DFT results

- borophosphosilicate glass with three B and two P to 14 Si (modelled as Si28B6P4O75), reaction B-O + NH3 → B-NH2 + H-O of one molecule with one B-O bond, at one 1.36 Å bond picked as typical, with the attacked B bonded to 3 O, and the leaving O to 1 B and 1 Si at an angle of 127° to the bond: rev-vdW-DF2 on r²SCAN+rVV10 geometries (remark: not checked against measurements; the glass is a bond-switching model) initial-state energy (molecule next to the bond) referenced to the free gas and the bare glass -0.74 eV
- a-Si₃N₄ with 4.3 NH₂/nm² and 4.3 NH/nm², reaction N-H* + PCl3 → N-PCl2* + HCl, 1.16 nm² surface unit cell: r²SCAN+rVV10 (remark: this method missed its lab check on barriers; its edge-sharing tetrahedra may be unusually reactive; one patch of a glass that a learned potential made; the adsorbed molecule has a nearly broken bond; the slab has a lower form) activation energy from the adsorbed state 0.47 eV
- the reaction SiCH3* + H* → CH4* + Si* on Si-terminated NiSi2(111): optB88-vdW//rev-vdW-DF2 (remark: the same calculation in rev-vdW-DF2 missed its lab check) E_TS − E_IS, with the reactants adsorbed separately as the initial state 1.92 eV
- (2×1) phase of H-covered Ge(001), band of the Ge-H stretch of GeH bonded to two Ge (one mode per cell) at the reacting site after the step H* + H* → H2(g) (with both atoms from the first of two neighbouring top atoms that aren't dimerised (GeH-H and GeH-H); each site atom also has an outer H), 2.6 nm² supercell: rev-vdW-DF2 (remark: the product may have lower forms) mean bond distance of the stretching bonds 1.558 angstrom
- short-circuited thin-film capacitor of (001)-oriented P4mm KNbO₃ contacted by the SrO planes of two SrRuO₃(001) electrodes, 17 cation planes with NbO₂ outermost, SrRuO₃ (Pm-3m perovskite) strained to the film's in-plane cell, sharp-interface monodomain model: TASK on r²SCAN+rVV10 geometries (remark: the same calculation in r2SCAN+rVV10 missed its lab check; carriers spilled into the film in r2SCAN+rVV10, so barriers and fields reflect a pinned band edge, not the interface; includes any change in the interface's bonding) ferroelectric modulation of the electron barrier height (polarisation away from minus towards the electrode) 0.75 eV
- Mo(110) slab with a p(2×1) array of O adatoms in threefold-coordinated hollows (½ monolayer), surface O atom (bonded to 3 Mo, and to Si of the adsorbate; 0.3 Å above the adsorbate-free surface's top heavy atom) beside reacted SiH2Cl2 (split into ClH2Si (on O) and Cl (on Mo)), areal coverage of 0.89 per square nanometer: r²SCAN ΔSCF on r²SCAN+rVV10 geometries (remark: its lab check passed, but had no case like this; other products may be lower) O 1s core-level binding energy (CLBE, Fermi-level reference, aligned to one measured peak) 531.82 eV
- adsorbate-free Ru (0001) facet, C atom (in CH3; bonded to 3 H, and to 3 Ru of the surface) of the adsorbed product of the step SiMe3* → SiMe2* + Me* (earlier: SiMe3(NMe2) dissociates at its bond to NMe2), areal coverage of 0.99 per square nanometer: RPBE ΔSCF on r²SCAN+rVV10 geometries (remark: its lab check passed, but had no case like this; the product may have lower forms) C 1s core-level binding energy (CLBE, Fermi-level reference, aligned to one measured peak) 284.24 eV
- alpha-Al2O3 (space group R-3c), Tc on Al's site, charge -2, atom: O with 3 Al at 1.77 to 1.89 Å and 1 Tc at 2.15 Å, 2.1 Å from the defect: HSE06 ΔSCF on r²SCAN geometries (remark: such values missed their lab check) O 1s core-level binding energy shift from the defect-free crystal -1.62 eV